Computed values

compound & symmetry & case & theory & remark & result \\
\hline
Rh5AgSn2 & Cmmm & - & DFT-r2SCAN & - & calculated energy gap 0.0 eV \\
VHg$_{2}$TlNa$_{2}$K$_{2}$S$_{8}$ & P2, No. 3 & - & r2SCAN+rVV10 & - & calculated density 4.31 g/cc; ΔE vs. competing phases 43 meV atom⁻¹; cohesive energy (E$_{coh}$) 3.21 eV atom⁻¹ \\
GaBeSiN$_{3}$ & P2$_{1}$, No. 4 & - & DFT-HSE06 & - & ΔE$_{f}$ -1.0 eV atom⁻¹ \\
Ir$_{6}$Y$_{7}$ & R$\bar{3}$m, No. 166 & no spin & DFT-r2SCAN & - & calculated energy gap 0.0 eV \\
CaGa2Sb2 & R-3m & - & DFT-r2SCAN & - & ΔE$_{f}$ -0.6 eV atom⁻¹ \\
BeCu$_{4}$ & I4/mmm, No. 139 & - & DFT-r2SCAN & - & average volume per atom 11 A^3/atom \\
BiPt$_{2}$Y$_{3}$Pr$_{2}$ & I$\bar{4}$2m, No. 121 & H at an interstitial site (H$_{i}$) & DFT-PBEsol & 4f moments left out & H–host binding energy for a single guest atom 1.12 eV; volume occupied by a single inserted H atom 0.1 Å³; net cell magnetic moment change ΔM for one added H atom 0.00 Bohr magnetons \\
NiThLaN & Cmcm, No. 63 & - & DFT (LDA) & - & bulk elastic modulus 110 GPa \\